Relaxed structures from a DFT study of Mn on Ga's site at the extrinsic stacking fault on (0001) in GaN (P63mc)

They can include metastable forms and reference structures, such as a clean host or a free molecule. Learned potentials proposed many of the starting structures, and made any amorphous part.

A guest at one site (Ga131MnN132, charge -1, net moment 5 μB), relaxed in r2SCAN:
264
Lattice="9.551 -5.5143 0 0 11.0286 0 0 0 28.5262" pbc="T T T"
Ga 3.184 0.007 0.003
Ga 1.598 2.754 0.003
Ga 4.77 2.754 0.003
N 7.957 -2.756 1.953
N 0.001 0 1.952
N 3.184 -0.013 1.972
N 6.367 0 1.952
N 9.549 0.001 1.953
N 1.58 2.764 1.972
N 4.788 2.764 1.972
N 7.962 2.758 1.953
N 3.184 5.514 1.952
N 6.37 5.516 1.953
N 1.592 8.269 1.953
N 4.776 8.269 1.953
Ga 6.368 -3.676 2.584
Ga 9.549 -3.676 2.589
Ga 4.777 -0.921 2.589
Ga 7.958 -0.918 2.584
Ga 3.184 1.838 2.569
Ga 6.37 1.839 2.589
Ga 1.59 4.597 2.589
Ga 4.778 4.597 2.589
Ga 7.961 4.596 2.584
Ga 0 7.352 2.584
Ga 3.184 7.351 2.584
Ga 1.591 10.107 2.589
N 6.368 -3.676 4.544
N 9.549 -3.678 4.548
N 4.779 -0.921 4.548
N 7.96 -0.919 4.543
N 3.184 1.838 4.539
N 6.371 1.836 4.548
N 1.592 4.598 4.548
N 4.776 4.598 4.548
N 7.959 4.595 4.543
N 0 7.352 4.544
N 3.184 7.353 4.543
N 1.589 10.108 4.548
Ga 4.776 -2.758 5.178
Ga 7.959 -2.757 5.178
Ga 3.184 0.001 5.172
Ga 6.369 -0.001 5.179
Ga 1.593 2.756 5.172
Ga 4.775 2.756 5.172
Ga 7.96 2.757 5.178
Ga 0 5.515 5.178
Ga 3.184 5.516 5.179
Ga 6.368 5.515 5.178
Ga 1.592 8.271 5.178
Ga -0.001 11.028 5.179
N 4.776 -2.758 7.134
N 7.959 -2.757 7.134
N 0 0 7.135
N 3.184 0 7.131
N 6.368 0 7.135
N 1.592 2.757 7.131
N 4.776 2.757 7.131
N 7.96 2.757 7.134
N 0 5.514 7.134
N 3.184 5.515 7.135
N 6.368 5.514 7.134
N 1.592 8.27 7.134
Ga 6.368 -3.676 7.77
Ga 1.593 -0.919 7.768
Ga 4.775 -0.919 7.768
Ga 7.96 -0.919 7.77
Ga 0.001 1.838 7.768
Ga 3.184 1.838 7.767
Ga 6.367 1.838 7.768
Ga 1.592 4.594 7.768
Ga 4.776 4.594 7.768
Ga 7.96 4.595 7.77
Ga 0 7.352 7.77
Ga 3.184 7.352 7.77
N 6.368 -3.676 9.724
N 1.592 -0.919 9.723
N 4.776 -0.919 9.723
N 7.96 -0.919 9.724
N 0.001 1.838 9.723
N 3.184 1.838 9.722
N 6.368 1.838 9.723
N 1.592 4.595 9.723
N 4.776 4.595 9.723
N 7.96 4.595 9.724
N 0 7.352 9.724
N 3.184 7.352 9.724
Ga 4.776 -2.757 10.361
Ga 7.96 -2.758 10.361
Ga 0.001 0 10.36
Ga 3.184 0 10.36
Ga 6.368 0 10.36
Ga 1.592 2.757 10.36
Ga 4.776 2.757 10.36
Ga 7.959 2.757 10.361
Ga 0.001 5.514 10.361
Ga 3.184 5.514 10.36
Ga 6.368 5.514 10.361
Ga 1.592 8.271 10.361
N 4.776 -2.757 12.314
N 7.96 -2.758 12.314
N 0.001 0 12.313
N 3.184 0 12.313
N 6.368 0 12.313
N 1.592 2.757 12.313
N 4.776 2.757 12.313
N 7.96 2.757 12.314
N 0 5.514 12.314
N 3.184 5.514 12.313
N 6.368 5.514 12.314
N 1.592 8.271 12.314
Ga 7.96 -4.596 12.957
Ga 3.184 -1.838 12.957
Ga 6.368 -1.838 12.957
Ga 1.592 0.919 12.957
Ga 4.776 0.919 12.957
Ga 7.959 0.919 12.957
Ga 0.001 3.676 12.957
Ga 3.184 3.676 12.957
Ga 6.367 3.676 12.957
Ga 1.592 6.433 12.957
Ga 4.776 6.433 12.957
Ga 0 9.19 12.957
N 7.96 -4.596 14.907
N 3.184 -1.838 14.907
N 6.368 -1.838 14.907
N 1.592 0.919 14.907
N 4.776 0.919 14.907
N 7.959 0.919 14.907
N 0.001 3.676 14.907
N 3.184 3.676 14.907
N 6.367 3.676 14.907
N 1.592 6.433 14.907
N 4.776 6.433 14.907
N 0 9.19 14.907
Ga 6.368 -3.677 15.553
Ga 1.592 -0.919 15.554
Ga 4.776 -0.919 15.554
Ga 7.96 -0.92 15.553
Ga 0 1.838 15.554
Ga 3.184 1.838 15.554
Ga 6.368 1.838 15.554
Ga 1.592 4.595 15.554
Ga 4.776 4.595 15.554
Ga 7.959 4.595 15.553
Ga 0 7.352 15.554
Ga 3.184 7.352 15.553
N 6.368 -3.677 17.5
N 1.592 -0.92 17.501
N 4.776 -0.92 17.501
N 7.96 -0.92 17.499
N 0 1.838 17.501
N 3.184 1.838 17.501
N 6.368 1.838 17.501
N 1.592 4.595 17.501
N 4.776 4.595 17.501
N 7.959 4.595 17.499
N 0 7.352 17.5
N 3.184 7.352 17.499
Ga 4.776 -2.758 18.152
Ga 7.959 -2.757 18.152
Ga -0.001 -0.001 18.151
Ga 3.184 0 18.154
Ga 6.368 -0.001 18.151
Ga 1.593 2.757 18.154
Ga 4.775 2.757 18.154
Ga 7.96 2.757 18.152
Ga 0 5.514 18.152
Ga 3.184 5.515 18.151
Ga 6.368 5.514 18.152
Ga 1.592 8.27 18.152
N 7.958 -2.756 20.095
N 3.184 0 20.096
N 6.369 -0.001 20.092
N 9.55 0 20.095
N 1.592 2.757 20.096
N 4.776 2.757 20.096
N 7.961 2.758 20.095
N 3.184 5.516 20.092
N 6.369 5.515 20.095
N 9.549 5.513 20.092
N 1.592 8.269 20.095
N 4.776 8.269 20.095
Ga 6.368 -3.676 20.749
Ga 9.55 -3.678 20.745
Ga 4.778 -0.92 20.745
Ga 7.96 -0.919 20.75
Ga 6.369 1.837 20.745
Ga 1.592 4.597 20.745
Ga 4.775 4.597 20.745
Ga 7.959 4.595 20.75
Ga 0 7.352 20.749
Ga 3.184 7.352 20.75
Ga 1.59 10.109 20.745
Ga 3.184 1.838 20.756
N 6.368 -3.676 22.691
N 9.544 -3.681 22.681
N 4.784 -0.923 22.681
N 7.962 -0.921 22.693
N 3.184 1.838 22.695
N 6.375 1.833 22.681
N 1.593 4.604 22.681
N 4.775 4.604 22.681
N 7.957 4.594 22.693
N 0 7.352 22.691
N 3.184 7.355 22.693
N 1.584 10.106 22.681
Ga 4.777 -2.755 23.345
Ga 7.961 -2.759 23.345
Ga 0.001 0 23.341
Ga 3.184 -0.01 23.347
Ga 6.367 0.001 23.341
Ga 1.583 2.762 23.347
Ga 4.785 2.762 23.347
Ga 7.959 2.755 23.345
Ga 0.003 5.514 23.345
Ga 3.184 5.513 23.341
Ga 6.365 5.514 23.345
Ga 1.591 8.273 23.345
N 7.941 -2.754 25.291
N 3.184 -0.107 25.251
N 0.001 0.001 25.289
N 6.367 0.001 25.289
N 9.539 0.015 25.291
N 1.499 2.811 25.251
N 4.869 2.811 25.251
N 7.978 2.76 25.291
N 3.184 5.514 25.289
N 6.38 5.529 25.291
N 1.585 8.254 25.291
N 4.782 8.254 25.291
Ga 6.368 -3.676 25.933
Ga 1.602 -0.924 25.924
Ga 4.766 -0.924 25.924
Ga 7.957 -0.918 25.926
Ga 0.001 1.849 25.924
Mn 3.184 1.838 25.94
Ga 6.367 1.849 25.924
Ga 1.583 4.59 25.924
Ga 4.785 4.589 25.924
Ga 7.962 4.597 25.926
Ga 0 7.353 25.933
Ga 3.184 7.35 25.926
N 6.368 -3.676 27.89
N 9.548 -3.674 27.887
N 4.776 -0.923 27.887
N 7.958 -0.918 27.885
N 6.371 1.84 27.887
N 1.589 4.597 27.887
N 4.779 4.597 27.887
N 7.961 4.596 27.885
N 0 7.353 27.89
N 3.184 7.351 27.885
N 1.592 10.106 27.887
N 3.184 1.838 28.004
Ga 4.775 -2.756 28.519
Ga 7.961 -2.757 28.519
Ga 0.005 0.003 28.515
Ga 6.363 0.003 28.515
Ga 7.958 2.758 28.519
Ga 0.001 5.513 28.519
Ga 3.184 5.509 28.515
Ga 6.367 5.513 28.519
Ga 1.593 8.273 28.519

A guest at one site (Ga131MnN132, charge -1, net moment 5 μB), relaxed in r2SCAN:
264
Lattice="9.551 -5.5143 0 0 11.0286 0 0 0 28.5262" pbc="T T T"
N 4.776 -2.757 1.941
N 7.96 -2.757 1.94
N 0 0 1.941
N 3.184 0 1.941
N 6.368 0 1.941
N 1.592 2.757 1.941
N 4.776 2.757 1.94
N 7.959 2.757 1.941
N 0 5.514 1.941
N 3.184 5.514 1.941
N 6.368 5.514 1.941
N 1.592 8.272 1.94
Ga 6.368 -3.676 2.586
Ga 1.592 -0.919 2.587
Ga 4.776 -0.919 2.587
Ga 7.96 -0.919 2.586
Ga 0 1.838 2.587
Ga 3.184 1.838 2.587
Ga 6.367 1.838 2.586
Ga 1.592 4.595 2.587
Ga 4.776 4.595 2.586
Ga 7.96 4.595 2.587
Ga 0.001 7.353 2.586
Ga 3.184 7.353 2.586
N 6.368 -3.676 4.531
N 1.592 -0.919 4.532
N 4.776 -0.919 4.532
N 7.96 -0.92 4.531
N 0 1.838 4.532
N 3.184 1.838 4.532
N 6.367 1.838 4.531
N 1.592 4.596 4.533
N 4.776 4.595 4.531
N 7.959 4.595 4.533
N 0.001 7.353 4.531
N 3.184 7.353 4.531
Ga 4.776 -2.758 5.181
Ga 7.96 -2.757 5.183
Ga 0 0 5.183
Ga 3.184 0 5.182
Ga 6.369 0 5.181
Ga 1.592 2.757 5.182
Ga 4.776 2.757 5.183
Ga 7.959 2.756 5.181
Ga 0 5.515 5.181
Ga 3.185 5.515 5.181
Ga 6.367 5.515 5.181
Ga 1.592 8.272 5.183
N 7.96 -2.757 7.126
N -0.001 -0.001 7.124
N 3.185 -0.001 7.124
N 6.371 0.001 7.122
N 9.549 0.002 7.122
N 1.592 2.758 7.124
N 4.776 2.757 7.126
N 7.959 2.754 7.122
N 3.186 5.517 7.122
N 6.365 5.515 7.122
N 1.592 8.271 7.126
N 4.777 8.269 7.122
Ga 6.368 -3.677 7.779
Ga 1.592 -0.918 7.78
Ga 4.78 -0.921 7.772
Ga 7.961 -0.919 7.779
Ga 0.001 1.838 7.78
Ga 3.183 1.838 7.78
Ga 6.367 1.837 7.779
Ga 1.592 4.6 7.772
Ga 4.775 4.595 7.778
Ga 7.956 4.593 7.772
Ga 0 7.354 7.779
Ga 3.185 7.354 7.779
N 1.592 -0.918 9.719
N 4.788 -0.926 9.705
N 7.964 -0.92 9.722
N 0.001 1.838 9.719
N 3.183 1.838 9.719
N 6.365 1.835 9.722
N 9.55 1.842 9.722
N 1.592 4.61 9.705
N 4.772 4.595 9.722
N 7.947 4.588 9.705
N 6.371 7.349 9.722
N 3.186 7.356 9.722
Ga 4.78 -2.755 10.371
Ga 7.965 -2.76 10.372
Ga 3.192 -0.005 10.376
Ga 6.368 -0.004 10.371
Ga 1.592 2.767 10.376
Ga 4.77 2.754 10.372
Ga 7.956 2.759 10.371
Ga 0.004 5.517 10.371
Ga 3.181 5.517 10.371
Ga 6.367 5.51 10.371
Ga 9.543 5.51 10.376
Ga 1.592 8.278 10.372
N 7.96 -2.757 12.32
N 3.271 -0.05 12.283
N 6.385 -0.004 12.319
N 9.546 0.017 12.319
N 7.947 2.744 12.319
N 4.776 2.757 12.32
N 1.592 2.857 12.283
N 3.189 5.531 12.319
N 6.351 5.51 12.319
N 9.465 5.464 12.283
N 1.592 8.272 12.32
N 4.788 8.259 12.319
Ga 3.192 -1.832 12.953
Ga 6.37 -1.84 12.958
Mn 1.592 0.919 12.966
Ga 4.775 0.909 12.953
Ga 7.96 0.919 12.961
Ga 0.009 3.68 12.953
Ga 3.175 3.68 12.953
Ga 6.365 3.675 12.958
Ga 9.543 3.682 12.953
Ga 1.592 6.436 12.958
Ga 4.776 6.433 12.961
Ga 7.961 6.423 12.953
N 7.956 -4.593 14.919
N 6.366 -1.837 14.918
N 9.548 -1.837 14.919
N 4.779 0.921 14.919
N 7.96 0.919 14.921
N 3.187 3.678 14.919
N 6.369 3.677 14.918
N 1.592 6.431 14.918
N 4.776 6.433 14.921
N 0.001 9.187 14.919
N 3.184 9.187 14.919
N 1.592 0.919 15.032
Ga 4.771 -0.916 15.549
Ga 1.592 4.59 15.549
Ga 7.964 4.598 15.549
Ga 6.369 -3.676 15.552
Ga 1.592 -0.911 15.56
Ga 7.96 -0.921 15.552
Ga 0.007 1.834 15.56
Ga 3.177 1.834 15.56
Ga 6.366 1.839 15.552
Ga 4.775 4.594 15.552
Ga 0.001 7.353 15.552
Ga 3.183 7.353 15.552
N 6.365 -3.674 17.515
N 9.54 -3.67 17.534
N 4.774 -0.918 17.513
N 7.956 -0.918 17.515
N 3.195 1.845 17.534
N 6.37 1.84 17.515
N 1.592 4.593 17.513
N 4.779 4.596 17.515
N 7.961 4.596 17.513
N 0.001 7.349 17.515
N 3.183 7.349 17.515
N 1.592 10.096 17.534
Ga 4.773 -2.756 18.147
Ga 0.004 0.002 18.149
Ga 3.18 0.002 18.149
Ga 6.365 0.002 18.147
Ga 1.592 2.753 18.149
Ga 7.962 2.758 18.147
Ga 0 5.511 18.147
Ga 3.185 5.511 18.147
Ga 6.37 5.516 18.147
Ga 7.955 -2.755 18.155
Ga 4.78 2.76 18.155
Ga 1.592 8.266 18.155
N 4.774 -2.757 20.107
N 7.955 -2.755 20.114
N 0 0 20.111
N 3.184 0 20.111
N 6.367 0.001 20.107
N 1.592 2.758 20.111
N 4.78 2.759 20.114
N 7.961 2.757 20.107
N 0 5.513 20.107
N 3.184 5.513 20.107
N 6.368 5.515 20.107
N 1.592 8.267 20.114
Ga 6.366 -3.676 20.742
Ga 4.775 -0.919 20.74
Ga 7.958 -0.918 20.742
Ga -0.001 1.839 20.739
Ga 3.185 1.838 20.739
Ga 6.369 1.838 20.742
Ga 1.592 4.594 20.74
Ga 4.777 4.596 20.742
Ga 7.96 4.595 20.74
Ga 0 7.35 20.742
Ga 3.184 7.35 20.742
Ga 1.592 10.108 20.739
N 6.367 -3.677 22.698
N 1.592 -0.92 22.697
N 4.776 -0.919 22.697
N 7.959 -0.918 22.698
N 0 1.838 22.697
N 3.184 1.838 22.697
N 6.368 1.838 22.698
N 1.592 4.596 22.697
N 4.776 4.596 22.698
N 7.959 4.595 22.697
N 0 7.352 22.698
N 3.185 7.352 22.698
Ga 4.776 -2.757 23.334
Ga 7.959 -2.757 23.332
Ga 0 0 23.332
Ga 3.184 0 23.332
Ga 6.367 0 23.334
Ga 1.592 2.757 23.332
Ga 4.776 2.757 23.332
Ga 7.96 2.757 23.334
Ga 0 5.514 23.334
Ga 3.184 5.514 23.334
Ga 6.368 5.514 23.334
Ga 1.592 8.271 23.332
N 4.776 -2.757 25.287
N 7.959 -2.757 25.286
N 0 0 25.286
N 3.184 0 25.286
N 6.367 0 25.287
N 1.592 2.757 25.286
N 4.776 2.757 25.286
N 7.96 2.757 25.287
N 0 5.514 25.287
N 3.184 5.514 25.287
N 6.368 5.514 25.287
N 1.592 8.271 25.286
Ga 6.368 -3.676 25.926
Ga 1.592 -0.919 25.925
Ga 4.775 -0.919 25.926
Ga 7.959 -0.919 25.926
Ga 0 1.838 25.925
Ga 3.184 1.838 25.925
Ga 6.368 1.838 25.926
Ga 1.592 4.595 25.926
Ga 4.776 4.595 25.926
Ga 7.96 4.595 25.926
Ga 0 7.352 25.926
Ga 3.184 7.352 25.926
N 6.368 -3.676 27.876
N 1.592 -0.919 27.876
N 4.776 -0.919 27.877
N 7.959 -0.919 27.876
N 0 1.838 27.876
N 3.184 1.838 27.876
N 6.368 1.838 27.876
N 1.592 4.595 27.877
N 4.776 4.595 27.876
N 7.96 4.595 27.876
N 0 7.352 27.876
N 3.184 7.352 27.876
Ga 4.776 -2.757 28.519
Ga 7.96 -2.757 28.519
Ga 0 0 28.519
Ga 3.184 0 28.519
Ga 6.368 0 28.519
Ga 1.592 2.757 28.519
Ga 4.776 2.757 28.519
Ga 7.959 2.757 28.519
Ga 0 5.514 28.519
Ga 3.184 5.514 28.519
Ga 6.368 5.514 28.519
Ga 1.592 8.272 28.519

A guest at one site (Ga131MnN132, charge -1, net moment 5 μB), relaxed in r2SCAN:
264
Lattice="9.551 -5.5143 0 0 11.0286 0 0 0 28.5262" pbc="T T T"
N 4.776 -2.757 1.943
N 7.96 -2.758 1.943
N 0.001 0 1.943
N 3.184 0 1.942
N 6.368 0 1.943
N 1.593 2.757 1.942
N 4.776 2.757 1.942
N 7.96 2.757 1.943
N 0.001 5.514 1.943
N 3.184 5.514 1.943
N 6.368 5.514 1.943
N 1.593 8.271 1.943
Ga 6.368 -3.677 2.585
Ga 1.593 -0.919 2.585
Ga 4.776 -0.919 2.585
Ga 7.96 -0.92 2.585
Ga 0.001 1.838 2.585
Ga 3.184 1.838 2.585
Ga 6.368 1.838 2.585
Ga 1.593 4.595 2.585
Ga 4.776 4.595 2.585
Ga 7.96 4.595 2.585
Ga 0.001 7.352 2.585
Ga 3.184 7.352 2.585
N 6.368 -3.677 4.533
N 1.593 -0.919 4.533
N 4.776 -0.919 4.533
N 7.96 -0.92 4.534
N 0.001 1.838 4.533
N 3.184 1.838 4.533
N 6.368 1.838 4.533
N 1.593 4.595 4.533
N 4.776 4.595 4.533
N 7.96 4.595 4.534
N 0.001 7.352 4.533
N 3.184 7.352 4.534
Ga 4.777 -2.757 5.179
Ga 7.96 -2.758 5.179
Ga 0.001 -0.001 5.18
Ga 3.184 0 5.179
Ga 6.368 -0.001 5.18
Ga 1.593 2.757 5.179
Ga 4.776 2.757 5.179
Ga 7.96 2.756 5.179
Ga 0.001 5.514 5.179
Ga 3.184 5.514 5.18
Ga 6.368 5.514 5.179
Ga 1.592 8.271 5.179
N 4.777 -2.757 7.124
N 7.96 -2.759 7.124
N 0 -0.001 7.125
N 3.184 0 7.125
N 6.369 -0.001 7.125
N 1.593 2.757 7.125
N 4.776 2.757 7.125
N 7.96 2.756 7.124
N 0.001 5.515 7.124
N 3.184 5.515 7.125
N 6.367 5.515 7.124
N 1.592 8.271 7.124
Ga 6.368 -3.677 7.776
Ga 1.593 -0.919 7.775
Ga 4.776 -0.919 7.775
Ga 7.962 -0.921 7.773
Ga 0.001 1.838 7.775
Ga 3.184 1.838 7.775
Ga 6.368 1.838 7.775
Ga 1.593 4.595 7.775
Ga 4.776 4.595 7.775
Ga 7.958 4.594 7.773
Ga 0.001 7.352 7.776
Ga 3.184 7.354 7.773
N 6.368 -3.677 9.721
N 1.592 -0.919 9.717
N 4.777 -0.919 9.717
N 7.965 -0.922 9.715
N 0.001 1.837 9.717
N 3.184 1.838 9.718
N 6.368 1.837 9.717
N 1.593 4.595 9.717
N 4.776 4.595 9.717
N 7.955 4.592 9.715
N 0.001 7.352 9.721
N 3.184 7.358 9.715
Ga 4.776 -2.755 10.371
Ga 7.962 -2.759 10.371
Ga 3.184 0.001 10.371
Ga 6.372 -0.003 10.363
Ga 1.593 2.756 10.371
Ga 4.775 2.756 10.371
Ga 7.958 2.755 10.371
Ga 0.003 5.513 10.371
Ga 3.184 5.519 10.363
Ga 6.366 5.513 10.371
Ga 9.547 5.511 10.363
Ga 1.593 8.274 10.371
N 4.777 -2.753 12.316
N 7.963 -2.761 12.316
N 3.184 0 12.311
N 6.38 -0.007 12.298
N 1.593 2.756 12.311
N 4.775 2.756 12.311
N 7.957 2.754 12.316
N 0.005 5.513 12.316
N 3.184 5.528 12.298
N 6.364 5.513 12.316
N 9.539 5.507 12.298
N 1.591 8.275 12.316
Ga 3.184 -1.832 12.968
Ga 6.372 -1.837 12.967
Ga 1.584 0.914 12.971
Ga 4.784 0.914 12.971
Ga 7.96 0.914 12.967
Ga 0.006 3.672 12.968
Ga 3.184 3.685 12.971
Ga 6.362 3.672 12.968
Ga 9.548 3.678 12.967
Ga 1.596 6.436 12.967
Ga 4.772 6.436 12.967
Ga 7.959 6.428 12.967
N 6.38 -1.851 14.915
N 3.184 -1.838 14.916
N 1.506 0.869 14.878
N 4.862 0.869 14.878
N 7.977 0.914 14.915
N 0.001 3.676 14.916
N 6.367 3.676 14.916
N 9.539 3.663 14.915
N 3.184 3.776 14.878
N 7.943 6.429 14.915
N 1.588 6.45 14.915
N 4.781 6.45 14.915
Ga 1.584 -0.913 15.549
Ga 4.784 -0.913 15.549
Ga 0.002 1.827 15.549
Ga 6.367 1.827 15.549
Ga 1.602 4.599 15.549
Ga 4.767 4.599 15.549
Ga 6.368 -3.677 15.556
Ga 7.962 -0.921 15.553
Mn 3.184 1.838 15.563
Ga 7.957 4.593 15.553
Ga 0.001 7.352 15.556
Ga 3.184 7.355 15.553
N 6.368 -3.677 17.516
N 9.548 -3.675 17.514
N 4.777 -0.923 17.514
N 7.959 -0.919 17.514
N 6.371 1.839 17.514
N 1.59 4.597 17.514
N 4.779 4.597 17.514
N 7.961 4.596 17.514
N 0.001 7.352 17.516
N 3.184 7.35 17.514
N 1.592 10.105 17.514
N 3.184 1.838 17.631
Ga 4.776 -2.756 18.148
Ga 7.961 -2.758 18.148
Ga 0.005 0.002 18.147
Ga 6.364 0.002 18.147
Ga 7.958 2.756 18.148
Ga 0.002 5.513 18.149
Ga 3.184 5.509 18.147
Ga 6.367 5.513 18.148
Ga 1.593 8.272 18.148
Ga 3.184 0.006 18.156
Ga 1.598 2.753 18.156
Ga 4.77 2.753 18.156
N 7.958 -2.757 20.109
N 0.001 0 20.109
N 3.184 -0.014 20.127
N 6.367 0 20.109
N 9.55 0.001 20.109
N 1.581 2.763 20.127
N 4.788 2.763 20.127
N 7.962 2.757 20.109
N 3.184 5.513 20.109
N 6.37 5.515 20.109
N 1.592 8.269 20.109
N 4.777 8.269 20.109
Ga 6.368 -3.677 20.74
Ga 9.549 -3.676 20.744
Ga 4.777 -0.922 20.744
Ga 7.959 -0.919 20.739
Ga 3.184 1.838 20.724
Ga 6.37 1.838 20.744
Ga 1.591 4.596 20.744
Ga 4.778 4.596 20.744
Ga 7.961 4.595 20.739
Ga 0.001 7.352 20.74
Ga 3.184 7.351 20.739
Ga 1.592 10.107 20.744
N 6.368 -3.677 22.699
N 9.549 -3.678 22.704
N 4.779 -0.921 22.704
N 7.961 -0.92 22.699
N 3.184 1.838 22.695
N 6.371 1.836 22.704
N 1.592 4.598 22.704
N 4.776 4.598 22.704
N 7.959 4.594 22.699
N 0.001 7.352 22.7
N 3.184 7.353 22.699
N 1.59 10.107 22.704
Ga 4.776 -2.758 23.333
Ga 7.959 -2.758 23.333
Ga 3.184 0.001 23.328
Ga 6.369 -0.001 23.334
Ga 1.594 2.756 23.328
Ga 4.775 2.756 23.328
Ga 7.96 2.757 23.333
Ga 0 5.514 23.333
Ga 3.184 5.515 23.334
Ga 6.368 5.514 23.333
Ga 1.592 8.27 23.333
Ga 0 11.027 23.334
N 4.776 -2.758 25.29
N 7.959 -2.757 25.29
N 0 -0.001 25.291
N 3.184 -0.001 25.287
N 6.368 -0.001 25.291
N 1.592 2.757 25.287
N 4.776 2.757 25.287
N 7.96 2.757 25.29
N 0 5.514 25.29
N 3.184 5.514 25.291
N 6.369 5.514 25.29
N 1.593 8.27 25.29
Ga 6.368 -3.677 25.926
Ga 1.593 -0.919 25.924
Ga 4.776 -0.919 25.924
Ga 7.96 -0.919 25.926
Ga 0.001 1.838 25.924
Ga 3.184 1.838 25.923
Ga 6.368 1.838 25.924
Ga 1.592 4.594 25.924
Ga 4.776 4.594 25.924
Ga 7.96 4.595 25.926
Ga 0.001 7.352 25.926
Ga 3.184 7.352 25.926
N 6.368 -3.677 27.88
N 1.593 -0.92 27.878
N 4.776 -0.92 27.878
N 7.96 -0.92 27.88
N 0.001 1.838 27.878
N 3.184 1.838 27.878
N 6.368 1.838 27.878
N 1.593 4.595 27.878
N 4.776 4.595 27.878
N 7.96 4.595 27.88
N 0.001 7.352 27.88
N 3.184 7.352 27.88
Ga 4.776 -2.757 28.518
Ga 7.96 -2.758 28.518
Ga 0.001 0 28.517
Ga 3.184 0 28.517
Ga 6.368 0 28.517
Ga 1.593 2.757 28.517
Ga 4.776 2.757 28.517
Ga 7.96 2.757 28.518
Ga 0.001 5.514 28.518
Ga 3.184 5.514 28.517
Ga 6.368 5.514 28.518
Ga 1.593 8.271 28.518
